low-density amorphous structure of InGaZnO4 at 5.53 grams per cubic centimetre, Ga atom (bonded to 4 O; 3.44 Å from the defect) at interstitial H (charge +1; as a hydroxyl; nearest metals Zn at 2.3 Å, Ga at 2.4 Å, Zn at 2.8 Å, Zn at 2.9 Å and Zn at 3.1 Å); HSE06 on r²SCAN geometries (remark: such values missed their lab check; a learned potential made the glass); quadrupole coupling C_Q of ⁷¹Ga 22.2 MHz
gas-phase reaction Zn(iPr-amd)(C2H5) → Zn(C2H5) + iPr-amd, iPr-amd: N,N'-diisopropylacetamidinate; optB88-vdW//PBE0-D3(BJ) (remark: not checked against measurements); reaction enthalpy at 298 K 321.2 kJ/mol
Y + In system (two neutral atoms in free space), lowest-energy state found, with respect to the isolated atoms; scalar-relativistic PBE0 (remark: not checked against measurements); interaction energy (2.2 Å apart) 1.677 eV; interaction energy (2.4 Å apart) -0.038 eV; interaction energy (2.6 Å apart) -0.931 eV
bare Mo(110), C atom (bonded to 2 H, C and S) of intact adsorbed EtSH, coverage 0.89 per nm²; PBEsol ΔSCF on r²SCAN+rVV10 geometries (remark: not checked against measurements; at best metastable, as a reacted form is lower); core-level C 1s binding-energy shift (relative to C bonded to 2 H, C and S in gaseous EtSH, after adding the adsorbate-free surface's work function) -1.70 eV
gas-phase dissociative ionization e⁻ + Hacnac → CH3C(O)CHC(CH3)NH⁺ (rearranged) + CH3 + 2 e⁻, parent molecule: 4-methylamino-3-penten-2-one; r²SCAN-D4//ωB97X-D3(BJ); thermochemical threshold energy at 0 K 10.88 eV
bare Ru(10-10) following oxygen adsorption, 2.2 × 10¹⁴ cm⁻² O added, reaction O(g) → O(surface), in-plane supercell area: 0.92 nm2; RPBE//r²SCAN+rVV10 (remark: r2SCAN+rVV10 missed its lab check; r2SCAN+rVV10's magnetism here may be an artefact); mean reaction energy (from zero up to this coverage) -5.30 eV
gaseous Zr(NMe2)4(NCMe), NCMe: acetonitrile; PBE0-D3(BJ); dipole moment 6.90 D; HOMO energy -4.96 eV; calculated HOMO-LUMO gap 4.26 eV; zero-point energy 972.7 kJ/mol; standard entropy at 298 K 731 J/(mol K); harmonic wavenumber of the strongest infrared band 2945 cm-1
the gas-phase dissociation SiCl(OSiH3)⁺ → SiCl + SiH3O⁺ (rearranged); ωB97M-V//ωB97X-D3(BJ) (remark: not checked against measurements); dissociation energy at 0 K 2.53 eV
interstitial O in the subsurface of Al/Sc-terminated Al3Sc(111), least strongly bound atom of the O adlayer (4.6 nm⁻², 4 per cell), lowest-energy site at a depth of up to 2.15 Å, other adatoms remaining on the surface; r²SCAN+rVV10 on rescaled rev-vdW-DF2 geometries (remark: the same calculation in rev-vdW-DF2 missed its lab check on pure metals); energy relative to O on the surface 0.72 eV
a-Al2O3 with a surface OH coverage of 7.2 per nm², reaction CHO2* + H2 → HCOOH + H* at a full inhibitor layer of HCOOH (bound by HCOOH + OH* → CHO2* + H2O; 4.5 per nm²), surface cell area 1.11 nm², p = 10 Pa; transition-state theory on r²SCAN+rVV10 (remark: this method missed its lab check on layers' densities and losses; one patch of a glass that a learned potential made; the slab has a lower form); Arrhenius activation energy of the reaction from the adsorbed state (250 °C) 1.44 eV; log10 of the prefactor of the reaction from the adsorbed state in s⁻¹ (250 °C) 11.0; log10 of the rate constant of the reaction from the adsorbed state in s⁻¹ (250 °C) -2.9; log10 of the reverse rate constant in s⁻¹ (250 °C) 11.7; Arrhenius activation energy of desorption of the gaseous product (250 °C) 0.97 eV; log10 of the prefactor of desorption of the gaseous product in s⁻¹ (250 °C) 17.1
intermediate IM2 in the attack of H3PO4 on Si(NH2)3-N(CH3)SiH3 (a molecular model of SiCN) leading to Si–N cleavage in water, 3 further explicit waters, etchant at 1 mol/L, associative path; at this point: adduct; ωB97M-V/SMD//B3LYP-D4; Si-N Wiberg bond order (bond to the leaving group) 0.46; intrinsic atomic orbital charge on the central Si 1.74 e; intrinsic atomic orbital charge on the leaving N -0.78 e; Si-O Wiberg bond order (new bond) 0.70
SiO2 (amorphous, Si-CH3 coverage 4.1 nm⁻²), etch step (*O)2Si(CH3)2 + HF(g) + H2O(g) → (*O)2SiF(CH3) + CH4(g) + H2O(g) (HF replacing CH3, with H2O as the proton's relay), central Si with r(Si–O) = 1.64, 1.65 Å and r(Si–C) = 1.84, 1.85 Å before reaction, scissile bond 1.85 Å, A_cell = 1.45 nm²; RPBE//r²SCAN+rVV10 (remark: not checked against measurements; one patch of a glass that a learned potential made; one site of one small amorphous model); co-adsorption energy of both molecules before reaction (negative if bound) -0.42 eV; reaction energy (from the separated reactants to the separated products, at the best site found) -2.58 eV